1. gas-phase abstraction pathway from NbI5 + CH3 to NbI4 + CH3I: ωB97M-V//ωB97X-D3(BJ) Eckart-barrier tunneling enhancement factor at the highest saddle point at 100 °C 0.99, Eckart-barrier tunneling enhancement factor at the highest saddle point at 200 °C 0.99, Eckart-barrier tunneling enhancement factor at the highest saddle point at 300 °C 0.99, Eckart-barrier tunneling enhancement factor at the highest saddle point at 400 °C 0.99
2. β-Si3N4 (0001) surface without adsorbates, Ga atom (bonded to 3 N of the surface) of reacted GaMe3 (split into Ga (on N) and 3 × CH3 (on Si)), adsorption density 0.67 nm⁻²: PBEsol ΔSCF on r2SCAN+rVV10 geometries (remark: not checked against measurements; the surface is metastable, as it has a lower form; other products may be lower) Ga 2p3/2 binding energy shift relative to Ga bonded to 3 C in gas-phase trimethylgallium 0.66 eV
3. the gas-phase reaction Si(OEt)4 + NH3 → Si(NH2)(OEt)3 + EtOH: transition-state theory on PBE0-D3(BJ) (remark: not checked against measurements; the barrier from the reactants' complex may be much higher) base-10 logarithm of the per-molecule reaction rate in s⁻¹ at 200 °C and p(co-reactant) = 100 Pa -10.3, base-10 logarithm of the per-molecule reaction rate in s⁻¹ at 300 °C and p(co-reactant) = 100 Pa -8.1, base-10 logarithm of the per-molecule reaction rate in s⁻¹ at 400 °C and p(co-reactant) = 100 Pa -6.5
4. the gas-phase ligand exchange SiH2Cl2 + Al(C2H5)3 → SiHCl2CH2CH3 + AlH(C2H5)2: ωB97M-V//ωB97X-D3(BJ) (remark: not checked against measurements) ΔH_rxn at 298 K -25.1 kJ mol⁻¹, Gibbs free energy change for the reaction at 100 °C and 1 bar -28.0 kJ mol⁻¹, Gibbs free energy change for the reaction at 200 °C and 1 bar -29.2 kJ mol⁻¹, Gibbs free energy change for the reaction at 300 °C and 1 bar -30.6 kJ mol⁻¹, Gibbs free energy change for the reaction at 400 °C and 1 bar -32.0 kJ mol⁻¹
5. alpha-Al2O3, Fe_Al center, M_tot = 3 μ_B at q = +2, M_tot = 2 μ_B at q = +1: r2SCAN (remark: such values missed their lab check) free-to-bound emission linewidth at 0 K (electron capture in charge state +2) 0.66 eV
6. clean W(110) surface, MoCl5 adsorbed on a full inhibitor layer of N,N-dimethylaniline (bound by PhNMe2 → C8H10N* + ½ H2; 2.0 per nm²), 1.48 nm² supercell: r2SCAN+rVV10 (remark: the adsorbed precursor is ionized, so this holds only at about one per cell) shortest distance from the molecule's Cl to an inhibitor's H 2.40 Å, elevation of the precursor's Mo above the highest non-hydrogen atom of the undisturbed layer 1.9 Å, Q_Bader(adsorbate) -0.99 e
7. the reaction Ti(N(CH3)2)(Cp)* → Ti(Cp)* + N(CH3)2* on Si-terminated TiSi(210) (axes b < c < a): RPBE//rev-vdW-DF2 (remark: this method puts whole depositions too far uphill) ΔrE for separately adsorbed species 0.60 eV
8. InGaZnO4 in P2/m, Mg_Zn-F_O pair, Ga and Zn ordered in rows, charge +1, on the O site with 1 Zn at 1.98 Å and 3 In at 2.15 to 2.17 Å, atom: F with 1 Mg at 2.03 Å and 3 In at 2.34 to 2.36 Å, part of the defect: r2SCAN ΔSCF (remark: such values missed their lab check, which had only other elements) F 1s BE shift referenced to the fluorine-on-oxygen defect with charge +1 0.23 eV, initial-state contribution to the F 1s core-level shift relative to substitutional F on the O site in charge state +1 0.01 eV, final-state contribution to the F 1s core-level shift relative to F on the O site in charge state +1 0.22 eV
9. the gas-phase dissociative ionization e⁻ + GaMe2(SiMe3) → GaMe2 + SiMe3⁺ + 2 e⁻: ωB97M-V//ωB97X-D3(BJ) (remark: not checked against measurements) 0 K thermochemical limit for the reaction 9.02 eV
10. nitrogen substituting for oxygen in amorphous indium gallium zinc oxide (In:Ga:Zn = 5:1:3), O site originally coordinated by Ga (1.79 Å), Zn (1.88 Å) and In (2.10 Å), EF at the CBM, referenced to ½N2 and ½O2: HISS (remark: a learned potential made the glass; not checked against measurements, and a related check on crystals missed; one site in one model) energy required to form the defect in charge state +1 5.25 eV, energy required to form the defect in charge state -1 4.77 eV
11. C2H4 on clean Co(0001), adsorbed as the whole molecule, 1.19 per square nanometre: r2SCAN+rVV10 (remark: this method missed its lab check) adsorption energy (negative if bound) -1.38 eV
12. a-TiO2 with a surface OH coverage of 4.1 per nm², reaction [C2H5O]* + Ru(tmm)(CO)3 → [C2H5O]Ru(tmm)(CO)2* + CO (Ru(tmm)(CO)3 = tricarbonyl(trimethylenemethane)ruthenium) at a full inhibitor layer of ethanol (bound by EtOH + OH* → C2H5O* + H2O; 4.1 per nm²), 1.46 nm² supercell: ωB97M-V//r2SCAN+rVV10 (remark: not checked against measurements; an unconfirmed saddle; one patch of a glass that a learned potential made) transition-state energy referenced to the reactants at infinite separation 0.83 eV, activation energy Ea referenced to the adsorbed state 1.58 eV
13. AlN (wurtzite), La content 16.7% of cation sites, (0001) monodomain film, in-plane biaxial strain 0%, a single quasi-random Al40La8N48 configuration: r2SCAN (remark: the same calculation in r2SCAN+rVV10 missed its lab check) effective thin-film piezoelectric coefficient d33,f (substrate-clamped, along the surface normal) 3.62 pm/V
14. dissociation of adsorbed C2H5 into adsorbed CH3CH and H on the Ni/Si-terminated NiSi(111) surface: rev-vdW-DF2 (remark: this method missed its lab check; the barrier may be too low, as DFT didn't follow the whole path) activation energy from the adsorbed reactant 1.36 eV
15. Cl-doped Σ13 (510)[001] symmetric tilt grain boundary in fcc Cu, replacing Cu at the most open boundary site, coverage of one solute atom per 0.98 nm²: r2SCAN (remark: this method missed its lab check) E_seg relative to a substitutional site in bulk Cu (negative if bound) -1.25 eV
16. reaction RhCp(CO)2* → RhCp(CO)* + CO* on Rh(211): rev-vdW-DF2 (remark: this method missed its lab check; a bond is so stretched that an adsorbate may be little more than its pieces; a lower path, on which other bonds change too, may exist; the barrier may be far too high, as the path may not begin at the reactant's lowest pose; it probably has a faster way to split) activation energy from the adsorbed reactant 0.73 eV